cubic perovskite BaNbO3 in Pm-3m | r²SCAN+rVV10 | bulk modulus B: 190 GPa
Pb₈NiSi₆O₂₁ in R-3c, #167 | DFT-r2SCAN (remark: the magnetic order is undecided) | largest site-resolved magnetic moment: 1.70 μ_B | spontaneous magnetization: 0.00 T | min(E_non-FM) − E_FM: 0.0 meV per magnetic atom
Ni2Be11 in I-43m | DFT-r2SCAN | atomic volume: 8 A^3/atom
Rb₄Pt₃S₅(0001) surface in R-3, #148 | DFT-r2SCAN | IP: 3.2 eV